Pu2Cu7 (R-3m) / DFT (r2SCAN) / volume 15 Å³ per atom
CaZrPd2 (P4/mmm) / DFT (r2SCAN) / surface energy γ of the lowest-energy face in its most stable termination 0.84 J m⁻² / work function of the most stable termination of the lowest-energy surface 3.38 eV
Ni3Ge4 (C2/m) / DFT (r2SCAN) / volume 14 Å³ per atom
Sc2Ti2O7 (C2/m) / G0W0 from r²SCAN / lowest direct QP gap from one-shot GW starting from r2SCAN 6.18 eV / energy difference between the lowest direct and fundamental quasiparticle gaps (G₀W₀, r²SCAN starting point) 0.13 eV
La2BiCuS5 (Pnma) / hybrid DFT (HSE06) / computed minimum direct band gap 1.70 eV / bandgap calculated with spin–orbit coupling (SOC) 1.59 eV
CaPtSi (P213) / DFT (r2SCAN) / G-modulus 24 GPa / tensile modulus 65 GPa
gallium arsenide / r²SCAN+rVV10 / mass density 5.34 g/cm^3 / atomisation energy per atom 3.49 eV atom⁻¹ [lab value: density 5.32 g/cm³ (cubic, 298 K), cohesive energy 3.26 eV per atom (printed per chemical bond, four bonds per atom pair)]
HfW7Si16O48 (C2) / r²SCAN+U / volume 12 Å³ per atom
Sc3MgAl (Cmcm) / DFT (PBEsol) / mass density 2.92 g/cm^3 / E_hull (compound itself excluded from the hull) 23 meV/atom / electronic DOS g(EF) 1.07 per eV per atom
Na2Sn2Se3 (I213) / hybrid DFT (HSE06) / computed band-gap energy 1.3 eV
Ta5C4 (I4/m) / DFT (r2SCAN) / formation energy -0.7 eV atom⁻¹
Zn2SnS4 (I-42m) / hybrid DFT (HSE06) / computed minimum direct band gap 2.89 eV / bandgap calculated with spin–orbit coupling (SOC) 2.88 eV / mass density 3.90 g/cm^3 / E_hull (compound itself excluded from the hull) 36 meV/atom
layered hexagonal MgMoN2 / DFT (r2SCAN) / elongation ratio of the Wulff shape 1 / flatness of the equilibrium crystal shape 1.01 / surface area fraction of the dominant form on the equilibrium crystal shape 37 % / ⟨γ⟩_Wulff 2.70 J m⁻² / 5 nm particle formation energy -0.861 eV atom⁻¹ / sphericity of the Wulff shape 0.95
SrMgPd (Pnma) / DFT (r2SCAN) / formation energy -0.5 eV atom⁻¹
ZrGe2O6 (Pbcn), (311) surface / r²SCAN+rVV10 / IP 7.4 eV
B2 MnNi (Pm-3m) / DFT (r2SCAN) / maximum on-site magnetic moment 3.78 μB / Js 2.25 T / magnitude of the spin polarisation P at the Fermi energy 39 % / min(E_non-FM) − EFM 141 meV per magnetic atom
Ca7MgTi8O24 (I-4m2) / hybrid DFT (HSE06) / net magnetic moment μ 0.0 Bohr magnetons per atom
SrIn3(30-31) slab (P63/mmc) / r²SCAN+rVV10 (remark: perhaps lowered by a distortion) / γ_surf 0.7 J m⁻²
Mg3CuAu4 (P4/mmm) / DFT (r2SCAN) / G-modulus 31 GPa / tensile modulus 86 GPa
CrTe8Se7O32 (P1) / hybrid DFT (HSE06) / computed minimum direct band gap 3.36 eV
ErSF (P4/nmm) / a fit to the RPA's screening (on r²SCAN's bands) / inverse screening length μ 1.39 Å⁻¹
Sr8AuBi5 (I-4) / r²SCAN+rVV10 / mass density 6.35 g/cm^3 / E_hull (compound itself excluded from the hull) 26 meV/atom / atomisation energy per atom 3.37 eV atom⁻¹
Mg15BeW8O40 (Cm) / r²SCANh / bandgap calculated with spin–orbit coupling (SOC) 3.69 eV / mass density 5.49 g/cm^3 / E_hull (compound itself excluded from the hull) 92 meV/atom
Sc16Cu32Ga15N (Im-3m) / DFT (PBEsol) / net magnetic moment μ 0.0 Bohr magnetons per atom